Calculations on the F⁻ + ZnH⁺ ion-pair channel of gas-phase ZnHF under electron impact with CCSD(T)//ωB97X-D3(BJ) (remark: not checked against measurements) yield a thermodynamic threshold (T = 0 K) of 10.06 eV.
Calculations on the dissociative attachment of a free electron to MoH2Cl4 (gas phase, products MoH2Cl3⁻ and Cl) with B2GP-PLYP-D3(BJ)//ωB97X-D3(BJ) (remark: not checked against measurements; the neutral has a lower form) yield a thermodynamic threshold (T = 0 K) of -0.46 eV.
With B2GP-PLYP-D3(BJ)//ωB97X-D3(BJ), we obtain for the gas-phase dissociative ionization e⁻ + Ca(allyl)2 → Ca(allyl) + allyl⁺ + 2 e⁻ (remark: not checked against measurements) a thermodynamic threshold (T = 0 K) of 10.48 eV.
Calculations on MgBr(g) + e⁻ → Mg(g) + Br⁻(g) with CCSD(T)//ωB97X-D3(BJ) (remark: not checked against measurements) yield a thermodynamic threshold (T = 0 K) of -0.67 eV.
Calculations on the gas-phase dissociative ionization e⁻ + ZnEt2(OH2) → ZnEt2⁺ + H2O + 2 e⁻ with ωB97M-V//ωB97X-D3(BJ) (remark: not checked against measurements) yield a thermodynamic threshold (T = 0 K) of 8.42 eV.
With B2GP-PLYP-D3(BJ)//ωB97X-D3(BJ), we obtain for the gas-phase reaction e + Mo(N2) → Mo⁺ + N2 + 2e (remark: not checked against measurements) a thermodynamic threshold (T = 0 K) of 6.99 eV.
With B2GP-PLYP-D3(BJ)//ωB97X-D3(BJ), we obtain for the RuF2(OH) + F⁻ channel of DEA to gaseous RuF3(OH) (remark: not checked against measurements; a ground state's spin is unsure) a thermodynamic threshold (T = 0 K) of 0.11 eV.
Calculations on the gas-phase dissociative electron attachment e⁻ + nPrOH → nPr + OH⁻ (parent molecule: 1-propanol) with CCSD(T)//ωB97X-D3(BJ) (remark: not checked against measurements) yield a thermodynamic threshold (T = 0 K) of 2.19 eV.
With ωB97M-V//ωB97X-D3(BJ), we obtain for the gas-phase dissociative ionization e⁻ + SnMeF → SnMe⁺ + F + 2 e⁻ (remark: not checked against measurements) a thermodynamic threshold (T = 0 K) of 11.81 eV.
Calculations on the gas-phase dissociative ionization e⁻ + MoOCl(OiPr) → MoCl(OiPr)⁺ + O + 2 e⁻ with B2GP-PLYP-D3(BJ)//ωB97X-D3(BJ) (remark: not checked against measurements) yield a thermodynamic threshold (T = 0 K) of 14.03 eV.
With CCSD(T)//ωB97X-D3(BJ), we obtain for the gas-phase ion-pair formation e⁻ + MgEtCl → MgEt⁺ + Cl⁻ + e⁻ (remark: not checked against measurements) a thermodynamic threshold (T = 0 K) of 7.77 eV.
With PBE0-D3(BJ)//ωB97X-D3(BJ), we obtain for the gas-phase dissociative ionization e⁻ + SiOBr → SiO⁺ + Br + 2 e⁻ (remark: not checked against measurements) a thermodynamic threshold (T = 0 K) of 12.87 eV.
With CCSD(T)//ωB97X-D3(BJ), we obtain for the gas-phase ion-pair formation e⁻ + 4-NCC6H4NH2 → C7H4N⁺ (SMILES N#Cc1cc[c]cc1) + NH2⁻ + e⁻ (parent molecule: 4-aminobenzonitrile) (remark: not checked against measurements) a thermodynamic threshold (T = 0 K) of 12.65 eV.
Calculations on the gas-phase dissociative ionization e⁻ + P(OEt) → P + OEt⁺ (rearranged) + 2 e⁻ with r²SCAN-D4//ωB97X-D3(BJ) (remark: not checked against measurements) yield a thermodynamic threshold (T = 0 K) of 9.63 eV.
With ωB97M-V//ωB97X-D3(BJ), we obtain for the reaction SiF2(NH3)(g) + e⁻ → SiF2⁺(g) + NH3(g) + 2e⁻ (remark: not checked against measurements) a thermodynamic threshold (T = 0 K) of 11.41 eV.
Calculations on the gas-phase dissociative electron attachment e⁻ + HfF4(PH3) → HfF3(PH3) + F⁻ with ωB97M-V//ωB97X-D3(BJ) (remark: not checked against measurements) yield a thermodynamic threshold (T = 0 K) of 3.67 eV.